Computed values

* Sr3Cr(BO3)3 (R-3, rhombohedral): DFT-HSE06 electronic part of the relative permittivity (ε_el) 3.17, n 1.78, optical birefringence 0.049, below-gap reflectance 0.079, electronic polarizability α_e 18.7 Å³ per formula unit
* Rb3Mo2Cl9 (P63/mmc, hexagonal): DFT-HSE06 electronic part of the relative permittivity (ε_el) 3.03, n 1.74, optical birefringence 0.092, below-gap reflectance 0.073, electronic polarizability α_e 36.8 Å³ per formula unit
* P2TeS6 (R3, rhombohedral): r²SCAN and r²SCAN+rVV10 electronic part of the relative permittivity (ε_el) 7.79, ε_ionic 15.3, n 2.79, optical birefringence 0.742, below-gap reflectance 0.223, electronic polarizability α_e 35.2 Å³ per formula unit
* PbNi3(P2O7)2 (P21/c): r²SCAN+U and HSE06 electronic part of the relative permittivity (ε_el) 3.19, ε_ionic 7.31, n 1.79, optical birefringence 0.030, below-gap reflectance 0.080, electronic polarizability α_e 25.3 Å³ per formula unit